| Compound | Case | Method | Remark | Transition-state destabilization relative to the clean surface, both energies referenced to the gas (positive = less stable) [eV] |
|---|---|---|---|---|
| bond-breaking step H₂O₂* → OOH* + hydrogen adatom on molybdenum (110) with a preadsorbed CO density of 12.5 nm⁻² | surface cell area 1.12 nm² | r2SCAN+rVV10//rev-vdW-DF2 | the same calculation in rev-vdW-DF2 missed its lab check on clean surfaces' barriers; the barrier may be far too high, as the path may not begin at the reactant's lowest pose; only an estimate, as no saddle converged; a reactant or product has no intact minimum; the clean surface's value is doubtful | 0.50 |